First-principles data

zincblende ZnSe, vacancy on the Zn sublattice, defects of charge -2 at 1 × 10²⁰ cm⁻³, no scattering by free electrons or holes by HSE06 (partly with r²SCAN force constants) + T-matrix and Boltzmann transport (remark: the same calculation in r2SCAN missed its lab check on dopants that give free carriers; the defect's scattering is probably a little low; a lower structure may have been missed; this charge state may not be the stable one) => reduction in lattice thermal conductivity at 300 K 40 %, additional thermal resistivity at 300 K 39 m K/kW